* MoGeSi (I4mm, no. 107): PBE lattice constant a 3.277 Å, lattice constant c 8.081 Å, density 7.526 g/cm³, mean distance to the nearest neighbour 2.634 Å, mean distance from Mo to its 10 nearest neighbours 2.677 Å
* NbW (Cmmm): PBEsol density of states within about 0.2 eV of the Fermi level 0.593 states/eV per atom, mean Fermi velocity 7.738 10⁵ m/s
* Mo4S4SeTe3 (P3m1, no. 156), Cl substituting for S (site 3 of 4), 8.33% Cl-doped: rVV10 (remark: doubtful) density of states within about 0.4 eV of the Fermi level 0.163 states/eV per atom
* thallium tetrafluoroaluminate (I4/mcm, no. 140), Si substituting for Al, 1 out of 4: PBE mean distance from the doped site to its 6 nearest neighbours 1.717 Å, change in volume per atom 9.784 %
* SnGe3Si8 (C2, no. 5): r²SCAN hole mass (harmonic mean over directions) 0.172 m_e, energy of mixing from GeSi2 and SnSi2 in the I-4m2 structure 11.30 meV/atom
* Ga3Sc2AlPN5 (P3, no. 143): MACE-MPA-0 (machine-learned potential) volume 13.5 Å³/atom
* Ga4Al2AsN3P2 (C2, no. 5): PBE formation energy -0.42 eV/atom
* Pd3Ir2PtGe3 (Pm, no. 6): PBE (remark: doubtful: it includes the strain energy of another functional's geometry) formation energy -0.30 eV/atom
* In5GaAl2P6Sb2 (Pm, no. 6): SCAN energy of mixing from In3AlP3Sb and Ga3AlP3Sb in the R3m structure 18.40 meV/atom
* WSSe (P3m1, no. 156), 2D sheet, layer count 3: PBE+D3(BJ) mean distance to the nearest neighbour 2.453 Å, height between the outermost atoms 15.69 Å, mean spacing of the layers 6.185 Å
* TiSn2S3Se3 (P3m1), neutral Se vacancy (site 1 of 3), 36-atom cell, from the pure elements: PBEsol (remark: doubtful: it includes the strain energy of another functional's geometry) formation energy 1.22 eV
* CoCuSn2 (P-3m1), neutral Co vacancy, 36-atom cell, from the pure elements: r²SCAN formation energy 0.06 eV
* Bi4I3Br (Cm, no. 8): PBE+D3(BJ) theoretical widest gap near the Fermi level 0.645 eV, theoretical gap between filled and empty levels 0.645 eV
* (010) LaBa2TaO6 surface (C2/m, no. 12), thickness t = 12.1 Å: PW91 (remark: doubtful: it includes the strain energy of another functional's geometry) surface energy 1.08 J/m2
* laitakarite (Bi4Se3) (R-3m): LDA theoretical gap between filled and empty levels 0.000 eV
* PtCoO2 (R-3m), (11-20) surface, 5.6 Å film: PBEsol density of states within about 0.2 eV of the Fermi level 0.605 states/eV per atom
* In4Sb3As (I-42m, no. 121): PBE (remark: doubtful: the cell and its end members may not have kept one structure) energy of mixing from InSb and InAs in the I-4m2 structure 3.976 meV/atom
* (010) GaAlS3 surface (C2/m, no. 12), thickness t = 3.6 Å: PBEsol electron affinity 4.19 eV
* (100) CoNiCu surface (I4mm, no. 107), thickness t = 4.9 Å: EAM (force field) surface energy 1.98 J/m2
* HfTiS4 (Cmmm, no. 65), vanadium substituting for Hf, 1 out of 4: r²SCAN (remark: doubtful) substitution energy 2.83 eV
* In4Ga2Al2Sb3As5 (Amm2, no. 38): PBEsol energy of mixing from In2GaAlSb4 and In2GaAlAs4 in the Pmm2 structure 18.36 meV/atom
* Co2PtNiSi4 (Pm, no. 6), Al substituting for Si (site 1 of 4), 25% Al-doped: MS2 density of states within about 0.4 eV of the Fermi level 0.334 states/eV per atom
* Ba3CaRu2O9 (P-3m1, no. 164), neutral Ru-site vacancy, 30-atom supercell: PBEsol density of states within about 0.4 eV of the Fermi level 0.629 states/eV per atom
* (101) copper monoxide surface (P42/mmc, no. 131), thickness t = 5.1 Å: RPBE work function 4.92 eV; vs observed: CuO (C2/c): work function 5.34 eV (photoemission)